We ran r²SCAN with spin-orbit coupling on Na₅Tl₂Cl₇ [Cmmm] and found that its VBM spin splitting (r2SCAN) is 0.000 meV, its Rashba spin-orbit coupling strength at the top of the valence band in r2SCAN is 0.00 eV Å, its r2SCAN spin splitting at the conduction band minimum is 0.000 meV, its Rashba parameter at the conduction band minimum (r2SCAN) is 0.00 eV Å and its valley splitting at the valence band maximum (r2SCAN) is 0.000 meV.